interstitial O near the interface of amorphous Al2O3 on amorphous In3GaZn2O8, 2.2 Å into the amorphous Al2O3 from interface 1, bonded to 1 Al + 1 In + 1 O at charge +2, bonded to 2 Al + 1 In at charge -2 by HSE06 (remark: one site in one model; this method missed its lab check; includes rebonding) -> E − EV of amorphous In₃GaZn₂O₈ for the vertical +1 → 0 transition 2.77 eV, E_rel (q: +1 → 0, after the vertical transition) 1.61 eV, E − EV of amorphous In₃GaZn₂O₈ for the vertical 0 → +1 transition 0.11 eV, E_rel (q: 0 → +1, after the vertical transition) 1.06 eV, ΔQ between the relaxed geometries of charge states +1 and 0 3.8 amu^½ Å
interstitial indium near the interface between amorphous HfO₂ and the underlying amorphous In₃GaZn₂O₈, 0.5 Å into the amorphous HfO2 from interface 1, bonded to 5 O at charge +3, bonded to 5 O + 1 Zn at charge +1 by HSE06 (remark: one site in one model; a metastable level; includes a wider rearrangement of the stack; the defect moves or rebonds away from this site; not converged with the cell's size; this method missed its lab check; includes rebonding) -> E − EV of amorphous In₃GaZn₂O₈ for the vertical +2 → +1 transition 2.44 eV, E_rel (q: +2 → +1, after the vertical transition) 0.99 eV, E − EV of amorphous In₃GaZn₂O₈ for the vertical +1 → +2 transition 0.42 eV, E_rel (q: +1 → +2, after the vertical transition) 1.02 eV, ΔQ between the relaxed geometries of charge states +2 and +1 8.3 amu^½ Å